Compound	Space group	Functional	Remark	Result
Ga2SbTe2Se2	Cm, No. 8	PET-MAD-S 1.6 (machine-learned potential)	-	ω_max(Γ) of the simulation cell 260.4 cm⁻¹
NaKInGaF6	F-43m	r2SCAN	-	ω_max(Γ) of the simulation cell 538.7 cm⁻¹
InGaAsP	R3m, No. 160	r2SCAN	-	ω_max(Γ) of the simulation cell 375.8 cm⁻¹; mixing enthalpy with respect to R-3m InGaP2 and R-3m InGaAs2 16.48 meV per atom
PtAg5	P2/m, No. 10	MACE-MPA-0 (machine-learned potential)	-	ω_max(Γ) of the simulation cell 161.0 cm⁻¹
FrRbAg2Se2	C2/m, No. 12	PBEsol	-	ω_max(Γ) of the simulation cell 175.4 cm⁻¹
Cs4AuIBrCl	P2/m, No. 10	r2SCAN	-	ω_max(Γ) of the simulation cell 104.7 cm⁻¹; mixing enthalpy with respect to P2/m Cs4AuBr2Cl and P2/m Cs4AuI2Cl 0.073 meV per atom
Rb2NaAgTiSe4	C222, No. 21	PET-MAD-S 1.6 (machine-learned potential)	-	ω_max(Γ) of the simulation cell 323.2 cm⁻¹
HfTiRh2As2	P-4m2, No. 115	HSE06	-	ω_max(Γ) of the simulation cell 275.0 cm⁻¹; mixing enthalpy with respect to F-43m TiRhAs and F-43m HfRhAs 10.08 meV per atom
Ba4As9P3	P1, No. 1	r2SCAN	-	ω_max(Γ) of the simulation cell 435.4 cm⁻¹; mixing enthalpy with respect to P21/c BaP3 and P21/c BaAs3 2.001 meV per atom
Cs3BS3	P6_3/m, No. 176	PBEsol	-	ω_max(Γ) of the simulation cell 803.3 cm⁻¹; harmonic average of the effective mass of holes over crystal directions 2.330 mₑ
Mg2Zn2SnGeO8	C2/m, No. 12	r2SCAN	-	ω_max(Γ) of the simulation cell 686.5 cm⁻¹; mixing enthalpy with respect to Imma MgZnSnO4 and Imma MgZnGeO4 10.24 meV per atom
GeTeI	P-1, No. 2	rVV10	doubtful: it relaxed to a cell whose proportions differ from the given one's by over 8%	ω_max(Γ) of the simulation cell 240.5 cm⁻¹